{"compound": "ZrIrP2", "space_group": "P4/nmm, #129", "method": "SevenNet-0 (machine-learned potential)", "lowest zone-centre optic mode frequency (negative when imaginary) [cm⁻¹]": 47.09}